With hybrid DFT (HSE06), we obtain for Cs2NbOCl5 [I4mm] a calculated least direct gap of 3.39 eV and a calculated band gap with spin-orbit coupling of 3.29 eV.

With hybrid DFT (HSE06), we obtain for MnZrO3 [R3c] a calculated least direct gap of 4.60 eV.

Calculations on LiSrTiF6 [Cc] with hybrid DFT (HSE06) yield a calculated least direct gap of 3.40 eV.

Calculations on RbTlHfS3 [P2_1/m] with hybrid DFT (HSE06) yield a calculated least direct gap of 2.06 eV, a calculated band gap with spin-orbit coupling of 2.00 eV and a calculated least direct gap with spin-orbit coupling of 2.05 eV.

With hybrid DFT (HSE06), we obtain for Yb2CrH6 [Fm-3m] a calculated least direct gap of 1.42 eV.

With hybrid DFT (HSE06), we obtain for BaAlH4I [C2/m] a calculated least direct gap of 4.21 eV, a calculated band gap with spin-orbit coupling of 3.93 eV and a calculated least direct gap with spin-orbit coupling of 4.08 eV.

With hybrid DFT (HSE06), we obtain for K2Na3H5 [C2/m] a calculated least direct gap of 4.46 eV and a calculated band gap with spin-orbit coupling of 4.27 eV.

Calculations on Fr2LiDyI6 [Fm-3m] with hybrid DFT (HSE06) (remark: 4f levels left out) yield a calculated least direct gap of 4.07 eV, a calculated band gap with spin-orbit coupling of 3.81 eV and a calculated least direct gap with spin-orbit coupling of 3.81 eV.

With hybrid DFT (HSE06), we obtain for C6H22Cl7N4Rh [C2/c] a calculated least direct gap of 3.61 eV and a calculated band gap with spin-orbit coupling of 3.53 eV.

With r2SCAN+rVV10, we obtain for In2SiTe6 [C2/c] a calculated least direct gap of 1.06 eV and a calculated band gap with spin-orbit coupling of 0.88 eV.

Calculations on CaSn2P2 [P6_3/mmc] with hybrid DFT (HSE06) yield a calculated least direct gap of 1.62 eV, a calculated band gap with spin-orbit coupling of 0.79 eV and a calculated least direct gap with spin-orbit coupling of 1.60 eV.

Calculations on GdWO4I [C2/m] with DFT (r2SCAN) yield a calculated least direct gap of 1.44 eV and a calculated band gap with spin-orbit coupling of 1.31 eV.